Ru(dmpd)2 adsorbed on Ru(0001) precovered with 7.5 CO per nm² (1.59 nm² cell, dmpd: 2,4-dimethylpentadienyl) was studied in rev-vdW-DF2, where its shortest bond from adsorbate C to surface Ru equals 2.23 Å, its longest Ru-C bond length within the adsorbate equals 2.44 Å and its longest C-C bond length within the adsorbate equals 1.51 Å.